DFT results

Within optPBE-vdW, RuCo2Ni [Cm] is found to have a DOS within ~0.2 eV of E_F of 1.484 states/eV per atom, a mean magnitude of the group velocity on the Fermi surface of 2.417 10⁵ m/s, an electron spin polarization in an energy window around E_F of -7.42 % and a largest on-site spin moment of 1.209 μ_B. SiC [Pnnm] was studied in PBEsol, where its calculated bandgap equals 0.66 eV. When SiC (6H, P63mc) is measured, the band gap is 2.9 eV. Within PBEsol+DMFT, intermetallic Hf3VNi4 [P4/mmm] is found to have a maximum dynamically screened moment of a d shell in the paramagnetic state of 1.423 μ_B, a highest instantaneous on-site magnetic moment of the d electrons of 2.330 μ_B and a mass enhancement m*/m of 1.828. Within r²SCAN, WLiNa2O3F3 [R3] (remark: doubtful) is found to have a hole effective mass (harmonic mean over directions) of 5.387 mₑ. Within LDA, the calcium tin telluride CaSn2Te3 [P-3m1] (ε_biax = +2% in the (0001) plane, all other strains zero) is found to have a conduction-band effective mass of 0.15 mₑ. ordered Hf0.25Zr0.75Se1.5Te0.5 [P3m1] (at a pressure of 4.5 GPa) was studied in r2SCAN+D3(BJ), where its a equals 3.733 Å, its c equals 23.99 Å, its ρ_calc equals 6.777 g/cc, its average nearest-neighbour interatomic distance equals 2.685 Å, its shortest Zr–neighbor distance in the first coordination shell equals 2.637 Å and its longest Zr–neighbour distance in the first coordination sphere equals 2.867 Å. the scandium tantalum oxide ScTaO4 [Cmmm] (uniaxial strain ∥ [010]: -2%) was studied in B3LYP, where its calculated E_g^dir equals 4.140 eV. Within MACE-MPA-0 (machine-learned potential), the uranium cobalt silicide UCo5Si3 [P4/mmm] is found to have a cell volume per atom of 12.8 Å3/atom. Within HSE06, AuSbO2 [R-3m] ((0001)-plane biaxial strain: -1%) is found to have a calculated bandgap of 0.79 eV. intermetallic PtNi6Au [P4/mmm] was studied in PBEsol, where its ρ_calc equals 13.03 g/cc, its average nearest-neighbour interatomic distance equals 2.538 Å, its a equals 3.620 Å, its c equals 7.233 Å and its mean Pt-site bond distance (CN = 12) equals 2.541 Å. Ti2Ca2S3O3 [Fmm2] was studied in AM05+U, where its calculated bandgap equals 0.93 eV. intermetallic PtNi7 [P-6m2] was studied in LDA, where its DOS within ~0.2 eV of E_F equals 1.928 states/eV per atom, its electron spin polarization in an energy window around E_F equals -79.27 % and its largest on-site spin moment equals 0.689 μ_B. Within PET-OMat-S (machine-learned potential), the lanthanum silver antimonide LaAgSb [P63/mmc] is found to have a B_0 of 52 GPa. TlSrO6I [P312] (uniaxial strain ∥ [1-100]: -1%) was studied in PET-OMAD-S+D3(BJ) (machine-learned potential), where its cell volume per atom equals 15.2 Å3/atom. intermetallic TaFe4Hg [F-43m] was studied in LDA, where its DOS within ~0.2 eV of E_F equals 0.874 states/eV per atom, its electron spin polarization in an energy window around E_F equals -24.46 % and its largest on-site spin moment equals 1.453 μ_B. the aluminum tin oxide AlSnO3 [P-31m] was studied in DD-r2SCANH, where its calculated bandgap equals 4.51 eV. Within r²SCAN, Bi6O8S [R-3] (at 2.5 GPa) is found to have a calculated bandgap of 2.16 eV. Within MS-PBEl, the strontium manganese nitride Sr3MnN3 [P63/m] ((0001)-plane biaxial strain: +1%) is found to have a calculated bandgap of 0.00 eV. Within PBEsol+D3(BJ), ZnAs2 [P-3m1] is found to have a DOS within ~0.2 eV of E_F of 0.350 states/eV per atom and a mean magnitude of the group velocity on the Fermi surface of 9.214 10⁵ m/s. Within r²SCAN, the barium yttrium silver selenide BaYAgSe3 [Cmcm] ((001)-plane biaxial strain: +1%) is found to have a longest Ag–neighbour distance in the first coordination sphere of 2.657 Å and a lattice strain Δd/d_0 of the (001) planes of -0.555 %. intermetallic VNi5 [Cmmm] (uniaxial strain ∥ [001]: +3%) was studied in PBEsol, where its DOS within ~0.2 eV of E_F equals 1.057 states/eV per atom, its strain energy per atom equals 5.496 meV atom⁻¹ and its uniaxial normal stress (compression negative) equals 5.660 GPa. cubic FeSrO3 (ε_biax = +2% in the (111) plane, all other strains zero) was studied in PBEsol+DMFT, where its maximum dynamically screened moment of a d shell in the paramagnetic state equals 3.762 μ_B and its highest instantaneous on-site magnetic moment of the d electrons equals 3.922 μ_B. AsOF [Cc] (at 2 GPa) was studied in TASK, where its calculated E_g^dir equals 5.465 eV. the tungsten titanium oxide WTiO4 [I41md] (ε_biax = +2.4% in the (001) plane, all other strains zero) was studied in r²SCAN (remark: doubtful), where its strain energy per atom equals 20.89 meV atom⁻¹.